free-standing ZrO2 slab (parent phase: antipolar orthorhombic Pbca, orientation: (100), cation layers: 8), clean slab, indexed to a 10.1 × 5.3 × 5.1 Å bulk cell by r2SCAN+rVV10 (remark: not checked against measurements) → spacing between cation layers 1 and 2 (counted from the surface, mean of both faces) 2.276 Å, spacing between cation layers 2 and 3 (counted from the surface, mean of both faces) 2.716 Å, spacing between cation layers 3 and 4 (counted from the surface, mean of both faces) 2.325 Å, spacing between cation layers 4 and 5 (counted from the surface, mean of both faces) 2.711 Å
10-cation-layer α-Ga2O3(01-12) slab (corundum, R-3c) in vacuum, clean slab, indexed to a 5.0 × 5.0 × 13.4 Å bulk cell by r2SCAN+rVV10 (remark: not checked against measurements) → spacing between cation layers 1 and 2 (counted from the surface, mean of both faces) 1.378 Å, spacing between cation layers 2 and 3 (counted from the surface, mean of both faces) 2.167 Å, spacing between cation layers 3 and 4 (counted from the surface, mean of both faces) 1.513 Å, spacing between cation layers 4 and 5 (counted from the surface, mean of both faces) 2.103 Å, spacing between cation layers 5 and 6 (counted from the surface, mean of both faces) 1.529 Å
vacuum-separated HfO2 (110) slab containing 8 cation planes and constructed from the non-centrosymmetric orthorhombic structure (space group Pca2_1), polar axis [001], H2O-covered surfaces (1 H2O/36 Å² each) by r2SCAN+rVV10 (remark: not checked against measurements) → spacing between cation layers 1 and 2 (counted from the surface, mean of both faces) 1.446 Å, spacing between cation layers 2 and 3 (counted from the surface, mean of both faces) 2.118 Å, spacing between cation layers 3 and 4 (counted from the surface, mean of both faces) 1.538 Å, spacing between cation layers 4 and 5 (counted from the surface, mean of both faces) 2.069 Å
free-standing Hf0.5Zr0.5O2 slab (parent phase: tetragonal P42/nmc, orientation: (101), cation layers: 5), Miller indices referred to a 3.6 × 3.6 × 5.2 Å cell, alternating Hf and Zr planes, 4 HF adsorbed per 45 Å² cell on each surface by r2SCAN+rVV10 (remark: not checked against measurements; it may have no barrier to the lower form; sensitive to the arrangement of H; only metastable) → spacing between cation layers 1 and 2 (counted from the face with the higher vacuum level) 2.959 Å, spacing between cation layers 2 and 3 (counted from the face with the higher vacuum level) 2.957 Å, spacing between cation layers 3 and 4 (counted from the face with the higher vacuum level) 2.957 Å, spacing between cation layers 4 and 5 (counted from the face with the higher vacuum level) 2.954 Å
free-standing wurtzite (P6_3mc) GaN(11-20) slab with 10 cation layers, εxx = εyy = -2%, clean slab by r2SCAN+rVV10 (remark: not checked against measurements) → spacing between cation layers 1 and 2 (counted from the surface, mean of both faces) 1.387 Å, spacing between cation layers 2 and 3 (counted from the surface, mean of both faces) 1.675 Å, spacing between cation layers 3 and 4 (counted from the surface, mean of both faces) 1.596 Å, spacing between cation layers 4 and 5 (counted from the surface, mean of both faces) 1.621 Å, spacing between cation layers 5 and 6 (counted from the surface, mean of both faces) 1.609 Å
unsupported 6-cation-layer slab model of the rutile (P42/mnm) TiO2 (100) surface, without adsorbed species by r2SCAN+rVV10 (remark: not checked against measurements) → spacing between cation layers 1 and 2 (counted from the surface, mean of both faces) 2.238 Å, spacing between cation layers 2 and 3 (counted from the surface, mean of both faces) 2.338 Å, spacing between cation layers 3 and 4 (counted from the surface, mean of both faces) 2.267 Å
unsupported (010) nanosheet of 7 cation layers taken from the θ polymorph of Al2O3 (C2/m), clean slab, indexed to a 11.8 × 2.9 × 5.6 Å bulk cell by r2SCAN+rVV10 (remark: not checked against measurements; it may have no barrier to the lower form; only metastable) → spacing between cation layers 1 and 2 (counted from the surface, mean of both faces) 1.547 Å, spacing between cation layers 2 and 3 (counted from the surface, mean of both faces) 1.437 Å, spacing between cation layers 3 and 4 (counted from the surface, mean of both faces) 1.462 Å
unsupported orthorhombic GeO2(001) film (α-PbO2 type, Pbcn, 6 cation layers), clean slab, indexed to a 4.3 × 5.3 × 4.8 Å bulk cell by r2SCAN+rVV10 (remark: not checked against measurements) → spacing between cation layers 1 and 2 (counted from the surface, mean of both faces) 2.433 Å, spacing between cation layers 2 and 3 (counted from the surface, mean of both faces) 2.404 Å, spacing between cation layers 3 and 4 (counted from the surface, mean of both faces) 2.379 Å
free-standing (01-11) film of 2 cation layers cut from hexagonal (P-3m1) La2O3, clean slab, indexed to a 3.9 × 3.9 × 6.1 Å bulk cell by r2SCAN+rVV10 (remark: not checked against measurements) → spacing between cation layers 1 and 2 (counted from the surface, mean of both faces) 2.897 Å